[Boltzmann equation in PET-MAD, on a structure that the potential relaxed and DFT didn't] CuHgZnGaTe4 [I-4], temperature: 300: relative weight of the Wigner coherence term in κ_lat at 300 K (BTE with an ML interatomic potential) = 2.43 %, proportion of heat-carrying phonon scattering due to 4-phonon interactions at 300 K (Peierls-Boltzmann equation, machine-learning force field) = 18.5 %, cutoff MFP giving half of the total lattice thermal conductivity at 300 K by the BTE with a machine-learned force field = 99.7 nm, aa component of the lattice thermal conductivity tensor at 300 K (phonon Boltzmann equation, ML interatomic potential) = 2.69 W/(m K), phononic thermal conductivity κph parallel to the crystallographic b axis at 300 K from the BTE with a machine learning potential (MLP) = 2.69 W/(m K), lattice thermal conductivity κL in the c direction at 300 K from the phonon BTE with a machine learning interatomic potential = 2.52 W/(m K)
[Boltzmann equation in PET-OMat, on a structure that the potential relaxed and DFT didn't] CdNiPtO4 [Imma], temperature: 300, grain: 50: relative weight of the Wigner coherence term in κ_lat at 300 K (BTE with an ML interatomic potential) = 0.99 %, proportion of heat-carrying phonon scattering due to 4-phonon interactions at 300 K (Peierls-Boltzmann equation, machine-learning force field) = 6.3 %, cutoff MFP giving half of the total lattice thermal conductivity at 300 K by the BTE with a machine-learned force field = 126.3 nm, aa component of the lattice thermal conductivity tensor at 300 K (phonon Boltzmann equation, ML interatomic potential) = 19.92 W/(m K), phononic thermal conductivity κph parallel to the crystallographic b axis at 300 K from the BTE with a machine learning potential (MLP) = 12.88 W/(m K), lattice thermal conductivity κL in the c direction at 300 K from the phonon BTE with a machine learning interatomic potential = 13.84 W/(m K)